Computed values

When an O atom (bonded to 2 In and 1 Zn; 3.57 Å from the defect) at an O vacancy holding one H (charge +1; as H on metal; the missing O was bonded to 2 In and 2 Zn; nearest metals Zn at 1.9 Å, In at 2.1 Å, In at 2.2 Å, Zn at 2.3 Å and Zn at 3.0 Å) in amorphous InZnO_x (In/Zn = 1/1) is calculated with DFT (r2SCAN) (remark: such values missed their lab check; a learned potential made the glass), the quadrupole coupling C_Q of ¹⁷O is 4.81 MHz and the field-gradient asymmetry η is 0.56. When an O atom (of a hydroxyl; neighbours Zn at 1.92 Å (which has 4 O), Zn at 2.01 Å (4 O), Zn at 2.09 Å (5 O); H at 1.038 Å; 1.04 Å from the defect) at interstitial H (charge -1; as a hydroxyl; nearest metals Zn at 2.2 Å, Zn at 2.4 Å, Zn at 2.4 Å, Zn at 2.5 Å and Zn at 2.6 Å) in amorphous Ga-Zn oxide (Ga:Zn = 1:2) is calculated with DFT (r2SCAN) (remark: such values missed their lab check; a learned potential made the glass; metals trap two of the electrons, and in HSE06 such forms are almost never as stable as charge +1; includes a lasting rearrangement of the glass), the quadrupole coupling C_Q of ¹⁷O is 3.42 MHz and the field-gradient asymmetry η is 0.16. We ran HSE06 on r2SCAN geometries on an O atom (bonded to 4 Zn; 3.11 Å from the defect) at an O vacancy (charge +2; the missing O was bonded to 1 Ga and 3 Zn; nearest metals Zn at 1.7 Å, Zn at 2.4 Å, Ga at 2.4 Å, Zn at 3.0 Å and Ga at 3.3 Å) in amorphous In-Ga-Zn oxide (In:Ga:Zn = 1:1:2) (remark: such values missed their lab check; a learned potential made the glass; includes a lasting rearrangement of the glass; the sign means little, as η is near 1) and found that its quadrupole coupling C_Q of ¹⁷O is 1.11 MHz. When an O atom (bonded to 4 Ga; 2.84 Å from the defect) at an O vacancy (charge +2; the missing O was bonded to 3 Ga; nearest metals Ga at 1.7 Å, Ga at 2.4 Å, Ga at 2.7 Å, Ga at 2.9 Å and Ga at 3.2 Å) in amorphous GaZnO_x (Ga/Zn = 5/1) is calculated with LAK on r2SCAN geometries (remark: such values missed their lab check; a learned potential made the glass), the quadrupole coupling C_Q of ¹⁷O is 2.38 MHz.